Computed values

According to GGA-PBEsol, CaF2-type CoSi2 (remark: without LO-TO splitting) has an ω_max(Γ) of 345 cm^-1.

According to GGA-PBEsol, trigonal GeMgN2 (P3m1) ((0001) plane strained biaxially by +1%) has an average volume per atom of 12 A^3/atom.

According to BLYP, orthorhombic intermetallic Ni6AlBi (Pmm2) (remark: doubtful: it includes the strain energy of another functional's geometry) has a ΔEf of 0.0 eV per atom.

According to PW91, tetragonal ordered Sc0.6In0.4N (I4/mmm) has a calculated E_gap of 0.3 eV.

At the PBE+D3(BJ) level, TiMo3S8 (P-6m2) (-3% biaxial strain in the (0001) plane) shows an average volume per atom of 17 A^3/atom.

At the LDA level, monoclinic Ta4WTiC6 (tantalum tungsten titanium carbide) (C2/m) ((100) plane strained biaxially by -2.4%) shows a mean density of states in a window of roughly ±0.4 eV centred on EF of 0.325 states/eV per atom.

According to GGA-PBEsol, tetragonal Ba3Zr2O7 (barium zirconium oxide) (I4/mmm) (remark: doubtful) has a hole conductivity effective mass (directional harmonic mean) of 1.441 m_e.

Measurements on GeO2 (P3221) find a band gap of 6.6 eV (hexagonal, quartz type). According to GW (G0W0@PBE), quartz-type GeO2 has a calculated lowest direct band-gap energy E_dir of 5.797 eV.